Within PET-OMAD-S (machine-learned potential), Sn5SSe2Te2 (R3m) is found to have an elastic modulus C$_{44}$ of 42.85 GPa, a ν$_{VRH}$ of 0.304, a polycrystalline longitudinal sound velocity of 3.508 km/s, a polycrystalline shear wave velocity of 1.862 km/s and a θ$_{D}$ from elastic constants of 205.3 K. Within WC, Ti$_{5}$Ga (Cmmm) is found to have a DOS near E$_{F}$ (about ±0.2 eV) of 1.300 states/eV per atom.